{"compound": "α-cristobalite SiO₂(101) with a single-silanol density of 4.9 nm⁻²", "system": "band of the antisymmetric Ru-C stretch of CH bonded to two C and Ru (one mode per cell) at the reacting site before the step O-Ru(EtCp)* + N2H4 → O-Ru(NHNH2)* + EtCpH (earlier: Ru(EtCp)(dmpd) binds at O-H and loses dmpd as Hdmpd; dmpd = 2,4-dimethylpentadienyl), 1.6 nm² surface cell", "method": "r2SCAN+rVV10", "remark": "not checked against measurements; less sure, as it couples to atoms that were held", "infrared band strength per cell for out-of-plane polarisation [km/mol]": 0.0}